Task: estimate the r2SCAN meta-GGA result for ZnAl (P63/mmc).
Answer: B0 91 GPa

Q: What does r2SCAN meta-GGA give for Fe2Ga5Al (P21)?
A: The net spin moment is 0.0 μB/atom.

Task: estimate the r2SCAN meta-GGA result for MnGeN₂(111) surface (I4̄2d) (remark: may be polar).
Answer: E_surf 1.9 J/m2

Task: estimate the HSE06 hybrid DFT result for Ac₃Au₃As₄ (I4̄3d).
Answer: calculated bandgap 0.5 eV

Task: estimate the an optimally tuned hybrid with spin-orbit coupling result for KICl₂ (Pnma).
Answer: calculated bandgap 4.7 eV

Q: What does r2SCAN+rVV10 give for MoSe₂(101̄4) surface (P6̄m2) (remark: may be polar)?
A: The E_surf is 1.2 J/m2.

Q: What does r2SCAN meta-GGA give for Ba2ScGaO5 (Imma)?
A: The E_f is -3.0 eV atom⁻¹.

Q: What does HSE06 hybrid DFT give for Be2GeSiN4 (P21)?
A: The BTE-calculated κ_latt in the direction of easiest heat flow at 300 K (DFT-HSE06) is 78.16 W/(m·K).